compound  case  functional  remark  vacuum level difference between the polar faces (positive minus negative) [eV]
freestanding HfO$_2$ membrane with (111) faces and 5 cation layers, derived from the polar oIII polymorph (Pca2_1)  polar axis c, positive face has 1 O swapped out for N and negative face gains an equal number of H⁺ per 45 Å² cell  r2SCAN+rVV10  not checked against measurements; sensitive to the arrangement of H  0.46
freestanding (0001)-oriented film of wurtzite GaN (P63mc, 3 cation layers thick)  2×2 periodicity, ion pairs adsorbed at 3 per 35 Å², OH⁻ on the positive side and H⁺ on the negative side  PBEsol on r2SCAN+rVV10 geometries  not checked against measurements; sensitive to the arrangement of H  0.63